Ca3Zn2Ga in C2/c by r2SCAN → elastic shear modulus 19 GPa, tensile modulus 48 GPa